La interstitial in a-CaMgSi₂O₆, q = +3, midgap Fermi level, mean over the most stable site in each supercell by HSE06 on r2SCAN geometries (remark: not checked against measurements; a learned potential made the glass) => formation energy with μ_La set to the energy of an isolated La atom -8.73 eV
TiAlN2 (I41/amd), interstitial In, an ordered alloy by DFT (r2SCAN) (remark: not checked against measurements; it pushes an atom of Ti off its site) => In defect formation energy (reference: elemental bulk In) 12.82 eV
cubic NiAl (#221), cadmium dopant on a nickel site by optB86b-vdW on r2SCAN geometries (remark: not checked against measurements) => solution energy of Cd relative to bulk Cd and bulk Ni 2.65 eV
cubic RuSi (#221), copper dopant on a ruthenium site, element-rich limits at μi = μi(pure element) or where a vacancy formation energy reaches zero, other compounds neglected by PBEsol on r2SCAN geometries (remark: not checked against measurements) => solution energy of Cu under Ru-rich conditions, relative to bulk Cu 1.97 eV, solution energy of Cu under Si-rich conditions, relative to bulk Cu 1.05 eV
non-crystalline ZrSiO₄, one Kr atom, lowest-energy interstitial site of one cell, centre 2.41 Å from the nearest pristine host atom, shortest contact with the host Kr···O 2.69 Å by r2SCAN on r2SCAN+rVV10 geometries (remark: not checked against measurements; a learned potential made the glass) => ΔE_sol (free gas → dissolved state, negative if exothermic) 1.20 eV
trigonal Ni₂Al₃ (#164), bismuth dopant on an aluminum site, lowest-energy inequivalent site by optB86b-vdW on r2SCAN geometries (remark: not checked against measurements) => solution energy of Bi relative to bulk Bi and bulk Al 1.95 eV
amorphous Hf2Si2O5N2, one N2 molecule, at one cell's lowest site, centred 2.4 Å from the nearest atom of the undisturbed glass, closest contact N to Hf 2.51 Å by rev-vdW-DF2 on r2SCAN+rVV10 geometries (remark: not checked against measurements; a learned potential made the glass) => ΔE_sol (free gas → dissolved state, negative if exothermic) 0.17 eV
cubic ZrN (#225), one O atom captured by the Zr monovacancy, O adjacent to 3 Zr and 4 N, including the cost of creating the Zr vacancy, relative to gas-phase O₂ and pure zirconium by PBEsol on rescaled r2SCAN geometries (remark: not checked against measurements; a site further from the vacancy may bind it more) => solution energy without ZPE correction 2.80 eV, impurity solution energy after r2SCAN zero-point correction 2.85 eV
orthorhombic Mo₂C (#60), rhodium dopant on a molybdenum site, element-rich limits at μi = μi(pure element) or where a vacancy formation energy reaches zero, other compounds neglected by DFT (r2SCAN) (remark: not checked against measurements) => solution energy of Rh under Mo-rich conditions, relative to bulk Rh 0.90 eV, solution energy of Rh under C-rich conditions, relative to bulk Rh 0.65 eV
PtAl2 (Fm-3m), interstitial B, most stable site, B takes a site of Pt and pushes that atom out, B next to 8 Al, host Pt displaced off the lattice sites, B taken from B2H6 with release of H2 by RPBE on rescaled r2SCAN geometries (remark: not checked against measurements; the lowest interstitial has a host atom off its site, which may take a high barrier to reach; in the undisturbed crystal it would dissolve less, bind to vacancies much more strongly and perhaps move faster) => solution energy without ZPE correction 1.64 eV, impurity solution energy after r2SCAN zero-point correction 1.28 eV
hexagonal MoC (#187), bismuth dopant on a carbon site, element-rich limits at μi = μi(pure element) or where a vacancy formation energy reaches zero, other compounds neglected by optB86b-vdW on r2SCAN geometries (remark: not checked against measurements) => solution energy of Bi under Mo-rich conditions, relative to bulk Bi 9.35 eV, solution energy of Bi under C-rich conditions, relative to bulk Bi 9.80 eV
an extra Mg atom in amorphous SiOₓ with x = 1.75, charge 0, mean over cells' lowest sites by DFT (r2SCAN) (remark: not checked against measurements; the glass is a bond-switching model) => solution energy with respect to elemental bulk Mg 0.78 eV, formation energy with μ_Mg set to the energy of an isolated Mg atom -0.93 eV
cubic NiSi₂ (#225), molybdenum dopant on a nickel site, element-rich limits at μi = μi(pure element) or where a vacancy formation energy reaches zero, other compounds neglected by PBEsol on r2SCAN geometries (remark: not checked against measurements) => solution energy of Mo under Ni-rich conditions, relative to bulk Mo 1.67 eV, solution energy of Mo under Si-rich conditions, relative to bulk Mo 0.31 eV
TiSi (Pnma), Bi on Si's site, rich limits set by the pure elements or spontaneous vacancies, ignoring other compounds by optB86b-vdW on r2SCAN geometries (remark: not checked against measurements) => solution energy of Bi under Ti-rich conditions, relative to bulk Bi 1.70 eV, solution energy of Bi under Si-rich conditions, relative to bulk Bi 3.25 eV
an extra V atom in amorphous TiB2, relaxed from the largest voids, mean over sites by RPBE on r2SCAN geometries (remark: not checked against measurements; a learned potential made the glass; the glass settled further at some sites) => solution energy with respect to elemental bulk V -1.04 eV
orthorhombic RhSi (#62), one C atom captured by the Si monovacancy, C neighboring 5 Rh, incl. Si vacancy formation, μ_C from CH₄ with H₂ as product, μ_Si from pure Si by r2SCAN+rVV10 on rescaled r2SCAN geometries (remark: not checked against measurements) => solution energy without ZPE correction 5.47 eV, impurity solution energy after r2SCAN zero-point correction 4.87 eV
Si₄₀O₇₀ model of amorphous SiOₓ with x = 1.75, one HF molecule, lowest-energy interstitial site of one cell, centre 2.54 Å from the nearest pristine host atom, shortest contact with the host H···O 1.63 Å by r2SCAN+rVV10 (remark: not checked against measurements; the glass is a bond-switching model) => ΔE_sol (free gas → dissolved state, negative if exothermic) -0.56 eV, zero-point energy correction to the solution energy 0.08 eV
ScAl (Pm-3m), Mg on Sc's site, rich limits set by the pure elements or spontaneous vacancies, ignoring other compounds by RPBE on r2SCAN geometries (remark: not checked against measurements) => solution energy of Mg under Sc-rich conditions, relative to bulk Mg 0.81 eV, solution energy of Mg under Al-rich conditions, relative to bulk Mg -0.05 eV
HfC (Fm-3m), Cr on Hf's site, rich limits set by the pure elements or spontaneous vacancies, ignoring other compounds by optB86b-vdW on r2SCAN geometries (remark: not checked against measurements) => solution energy of Cr under Hf-rich conditions, relative to bulk Cr 2.79 eV, solution energy of Cr under C-rich conditions, relative to bulk Cr 1.37 eV
La interstitial in a-Y₂Si₂O₇, q = +1, midgap Fermi level, mean over the most stable site in each supercell by DD-PBE0 on r2SCAN geometries (remark: not checked against measurements; a learned potential made the glass) => formation energy with μ_La set to the energy of an isolated La atom -6.64 eV
TiSi2 (Fddd), Re on Ti's site, rich limits set by the pure elements or spontaneous vacancies, ignoring other compounds by RPBE on r2SCAN geometries (remark: not checked against measurements) => solution energy of Re under Ti-rich conditions, relative to bulk Re 0.48 eV, solution energy of Re under Si-rich conditions, relative to bulk Re -1.07 eV
cubic ZrC (#225), oxygen interstitial defect, lowest-energy site, O kicks out C and occupies its site, O coordinated by 6 Zr and 1 C, host C displaced off-lattice, O referenced to gas-phase O₂ by r2SCAN+rVV10 on rescaled r2SCAN geometries (remark: not checked against measurements) => solution energy without ZPE correction -1.37 eV, impurity solution energy after r2SCAN zero-point correction -1.36 eV
an extra Ir atom in organosilicate glass (SiCOH) with one methyl group to three Si, charge +1, Fermi level at mid-gap, mean over cells' lowest sites by HSE06 on r2SCAN geometries (remark: not checked against measurements; the glass is a bond-switching model) => formation energy with μ_Ir set to the energy of an isolated Ir atom -2.14 eV
hexagonal Ti₅Si₃ (#193), germanium dopant on a silicon site, element-rich limits at μi = μi(pure element) or where a vacancy formation energy reaches zero, other compounds neglected by optB86b-vdW on r2SCAN geometries (remark: not checked against measurements) => solution energy of Ge under Ti-rich conditions, relative to bulk Ge -1.94 eV, solution energy of Ge under Si-rich conditions, relative to bulk Ge 0.13 eV
orthorhombic ZrSi₂ (#63), one F atom captured by the Si monovacancy, lowest-energy V_Si site, F coordination: 2 Zr + 3 Si, incl. E_f(V_Si), μ_F from F₂(g), μ_Si from pure Si by DFT (r2SCAN) (remark: not checked against measurements) => solution energy without ZPE correction -1.98 eV, ZPE-corrected solution energy -1.97 eV
amorphous Zr2Al2O7, one N2 molecule, at one cell's lowest site, centred 1.53 Å from the nearest atom of the undisturbed glass, closest contact N to O 2.24 Å by PBE0-D3(BJ) on r2SCAN+rVV10 geometries (remark: not checked against measurements; a learned potential made the glass; bonds of the glass change; for the intact gas, which may also react with the glass) => ΔE_sol (free gas → dissolved state, negative if exothermic) 1.65 eV
NiSi (Pnma), I trapped at a vacancy of Si, I next to 6 Ni and 3 Si, including the vacancy's formation, I taken from I2 gas, removed Si referred to the pure element by RPBE on rescaled r2SCAN geometries (remark: not checked against measurements) => solution energy without ZPE correction 4.13 eV, impurity solution energy after r2SCAN zero-point correction 4.15 eV
trigonal V₂N (#162), potassium dopant on a vanadium site by optB86b-vdW on r2SCAN geometries (remark: not checked against measurements) => solution energy of K relative to bulk K and bulk V 6.85 eV
cubic Nb (#229), bismuth substitutional by optB86b-vdW on r2SCAN geometries (remark: not checked against measurements) => Bi defect formation energy (reference: elemental bulk Bi) 0.05 eV
hexagonal TaN (#187), phosphorus interstitial defect, ground-state configuration, P kicks out N and occupies its site, 1 N + 6 Ta neighbours, host N off lattice sites, P supplied by PH₃ with H₂ evolved by r2SCAN+rVV10 on rescaled r2SCAN geometries (remark: not checked against measurements; the small cell strains the interstitial, raising its energy) => solution energy without ZPE correction 7.21 eV, impurity solution energy after r2SCAN zero-point correction 7.06 eV
Sb dissolved interstitially in a-Si:H with 10% H, q = +1, midgap Fermi level, mean over the most stable site in each supercell by PBEsol on r2SCAN geometries (remark: not checked against measurements; a learned potential made the glass; charge or spin leaves the guest in some cells; the glass settled further in some cells; this method may prefer other sites) => solution energy with respect to elemental bulk Sb -0.01 eV, formation energy with μ_Sb set to the energy of an isolated Sb atom -3.10 eV
amorphous Sc2O3, one Kr atom, at one cell's lowest site, centred 0.6 Å from the nearest atom of the undisturbed glass, closest contact Kr to Sc 2.86 Å by r2SCAN on r2SCAN+rVV10 geometries (remark: not checked against measurements; a learned potential made the glass; bonds of the glass change) => ΔE_sol (free gas → dissolved state, negative if exothermic) 1.62 eV